DFT results

Crystal & Space group & Method & Volume [Å^3/atom] \\
\hline
Ca3 Cu8 O11 & Ama2 & r2SCAN+U+rVV10 & 11.4 \\
C1 O6 Sn1 Zn2 & P2/m & r2SCAN+rVV10 & 11.0 \\
Al1 B1 O5 V1 & Cc & r2SCAN+U & 8.7 \\
Ge1 Sb2 Se5 & C2/m & r2SCAN+rVV10 & 28.3 \\
YCo & I41/amd & r²SCAN & 21.0 \\
K3 Mo2 Nb2 O12 Sr1 & C2/c & r²SCAN & 12.5 \\
In2 Sn1 Ti1 & Pmma & r²SCAN & 22.5 \\
Ge1 In2 O6 Sr1 & Cmmm & r²SCAN & 13.6 \\
Al22 Cu1 Fe11 & P4/mmm & r²SCAN & 12.6 \\
Co4 Ga8 Mn2 Rh1 & P4/mmm & r²SCAN & 13.5 \\
Bi2 Ca1 O4 & C2/m & r2SCAN+rVV10 & 16.9 \\
IrZn2Sb & Cm & r2SCAN+rVV10 & 17.2 \\
Ir2 O6 Pt1 & Pnma & r²SCAN & 10.9 \\
Ti5O7 & C2/m & r²SCAN & 10.1 \\
Ba2 Lu1 O5 & P-1 & r²SCAN & 17.0 \\
P2 Pt1 S1 Y2 & P1 & r2SCAN+rVV10 & 21.9 \\